## alpha-Ti in P63/mmc, dilute Al solute
r2SCAN results
enthalpy of solution of Al substituting for Ti: -0.99 eV
enthalpy of solution of Al substituting for Ti at the solubility limit: 0.20 eV
relaxation volume of Al on the Ti site: -2.5 Å³
Al–vacancy binding energy for Al on the Ti site: 0.01 eV